r2SCAN predicts that Y₄Co₂Sn₅ in C2/m (under biaxial strain of +1% in the (010) plane) has a density of states within about 0.4 eV of the Fermi level of 0.615 states/eV per atom, an energy relative to the unstrained cell of 2.106 meV/atom and a mean in-plane stress, positive in tension of 1.408 GPa.
HSE06 gives MnCd₂Bi₃S₆ in C2/m (remark: not the ground state) a density of states within about 0.4 eV of the Fermi level of 0.298 states/eV per atom, a spin polarisation near the Fermi level of 11.96 % and a largest spin moment on one atom of 3.508 μB.
TASK predicts that C₁₀H₁₀CuN₂S₈ in P1̄ has a density of states within about 0.4 eV of the Fermi level of 0.152 states/eV per atom.
PBEsol gives TiNb₃Co₇Cu in R3m (uniaxial strain ∥ [112̄0]: -1.5%) (remark: doubtful: this method may have relaxed the cell to another structure than the given one) a density of states within about 0.4 eV of the Fermi level of 1.387 states/eV per atom and an energy relative to the unstrained cell of 2.517 meV/atom.
PBEsol predicts that Hf₃Co₆B₃Si₂Ge in Fmm2 (under biaxial strain of -1.5% in the (001) plane) has a density of states within about 0.4 eV of the Fermi level of 0.523 states/eV per atom, an energy relative to the unstrained cell of 6.712 meV/atom and a mean in-plane stress, positive in tension of -6.319 GPa.
LDA predicts that Sc3CoRh2Pt6 in C2/m has a density of states within about 0.4 eV of the Fermi level of 0.939 states/eV per atom, a spin polarisation near the Fermi level of -19.16 % and a largest spin moment on one atom of 1.350 μB.
rev-vdW-DF2 predicts that SnSi4C in P3m1 has a density of states within about 0.4 eV of the Fermi level of 0.223 states/eV per atom.
PBEsol predicts that Na6CrS4 in P63mc (no spin) has a density of states within about 0.4 eV of the Fermi level of 0.834 states/eV per atom and an energy relative to the ferromagnetic start of 1539 meV per Cr atom.